{"compound": "LiLu2NbO6", "space_group": "P21/c", "system": "+1.6% biaxial strain in the (010) plane, other dimensions held", "method": "HISS+SOC", "CBM effective mass [m_e]": 1.39}
{"compound": "Li4ZrS4", "space_group": "I-42m", "method": "DFT (PBEsol)", "CBM effective mass [m_e]": 0.71}
{"compound": "trigonal Al4In2As3P3", "space_group": "P3m1", "system": "(0001)-plane biaxial strain: +0.75%", "method": "DFT (PBEsol)", "CBM effective mass [m_e]": 0.35}
{"compound": "Ba2HfGeO6", "space_group": "P4/mmm", "method": "DFT-LDA", "CBM effective mass [m_e]": 0.30}
{"compound": "monoclinic PtSnS4", "space_group": "P2/m", "method": "SOGGA", "CBM effective mass [m_e]": 0.49}
{"compound": "monoclinic Ba2GeO4", "space_group": "P2_1/c", "method": "DFT (r2SCAN)", "CBM effective mass [m_e]": 0.41}
{"compound": "monoclinic Ba5N2SeS", "space_group": "Cm", "system": "fixed Sr5N2SeS cell", "method": "GLLB-SC", "CBM effective mass [m_e]": 0.55}
{"compound": "monoclinic Al4GaSc3N8", "space_group": "Cm", "system": "(010)-plane biaxial strain: -1%", "method": "MS-B86bl", "CBM effective mass [m_e]": 0.33}
{"compound": "trigonal Zn5MgS4Se2", "space_group": "P3m1", "system": "at 1 gigapascals", "method": "BLYP", "CBM effective mass [m_e]": 0.17}
{"compound": "hexagonal AlLiO2", "space_group": "P6_3/mmc", "method": "PBEsol+D3", "CBM effective mass [m_e]": 0.47}
{"compound": "triclinic C8H8ClNO6", "space_group": "P-1", "system": "at 2 gigapascals", "method": "HSE06+D3", "CBM effective mass [m_e]": 2.23}
{"compound": "monoclinic ZnCa2O2I2", "space_group": "C2/m", "method": "DFT (PBEsol)", "CBM effective mass [m_e]": 0.32}
{"compound": "rhombohedral TaLi7O6", "space_group": "R3", "method": "rVV10", "remark": "doubtful", "CBM effective mass [m_e]": 2.42}
{"compound": "Au2HPSe4", "space_group": "P1", "method": "DFT (PBEsol)", "CBM effective mass [m_e]": 0.76}
{"compound": "monoclinic AlMg2NaSeS3", "space_group": "Cm", "method": "DFT (r2SCAN)", "CBM effective mass [m_e]": 0.28}
{"compound": "triclinic C4H15B11Br6Pb", "space_group": "P-1", "method": "HSE06+D3", "CBM effective mass [m_e]": 0.95}
{"compound": "orthorhombic SO2Cl2", "space_group": "Fdd2", "system": "at 4 gigapascals", "method": "rev-vdW-DF2", "remark": "doubtful: it relaxed to a cell whose proportions differ from the given one's by over 8%", "CBM effective mass [m_e]": 1.03}
{"compound": "orthorhombic La2MgO4", "space_group": "Cmce", "method": "DFT (PBEsol)", "CBM effective mass [m_e]": 1.26}
{"compound": "Sr3MoO6", "space_group": "P21/c", "system": "-2% biaxial strain in the (100) plane", "method": "DFT (r2SCAN)", "CBM effective mass [m_e]": 1.08}
{"compound": "orthorhombic perovskite InLaO3", "system": "(001) in-plane biaxial strain of +2.4%, no out-of-plane cell relaxation", "method": "DFT (r2SCAN)", "CBM effective mass [m_e]": 0.46}
{"compound": "monoclinic Mg2BaSi2O7", "space_group": "C2/c", "system": "uniaxial strain ε = -2% along [100]", "method": "r2SCAN+D3(BJ)-ATM+SOC", "CBM effective mass [m_e]": 0.43}
{"compound": "InAlN2", "space_group": "Pca21", "method": "DFT (PBEsol)", "CBM effective mass [m_e]": 0.19}
{"compound": "anatase TiO2", "system": "strained +1.12% in shear between [001] and [100]", "method": "mBEEF", "CBM effective mass [m_e]": 0.66, "observed": "unstrained TiO2 (anatase, I41/amd): electron mass 1 m_e (approximate)"}
{"compound": "triclinic AuGa3O6", "space_group": "P-1", "method": "DFT (r2SCAN)", "CBM effective mass [m_e]": 1.44}
{"compound": "Ti2SiGeO8", "space_group": "Pmma", "system": "on the lattice of Sn2SiGeO8", "method": "DFT (PBEsol)", "CBM effective mass [m_e]": 0.61}
{"compound": "Sr2PdH4", "space_group": "I4/mmm", "method": "vdW-DF-cx", "CBM effective mass [m_e]": 0.44}
{"compound": "2H-CuYO2", "space_group": "P6_3/mmc", "method": "DFT-LDA", "CBM effective mass [m_e]": 0.70}
{"compound": "pyrite-type SnO2", "space_group": "Pa-3", "system": "strained +2.25% in shear between [110] and [001]", "method": "hybrid DFT (HSE06)", "CBM effective mass [m_e]": 0.19, "observed": "unstrained SnO2 (P42/mnm): electron mass 0.3 m_e (density-of-states)"}
{"compound": "rhombohedral Sn2SrBaF12", "space_group": "R-3m", "method": "DFT (PBEsol)", "CBM effective mass [m_e]": 0.58}
{"compound": "monoclinic Al2Se3S2", "space_group": "Cm", "method": "DFT (r2SCAN)", "CBM effective mass [m_e]": 0.66}
{"compound": "rhombohedral As2S2Se", "space_group": "R3m", "system": "(0001)-plane biaxial strain: -1%", "method": "rev-vdW-DF2", "CBM effective mass [m_e]": 0.19}
{"compound": "orthorhombic ScHTeSe", "space_group": "Cmc2_1", "method": "r2SCAN+rVV10", "CBM effective mass [m_e]": 0.67}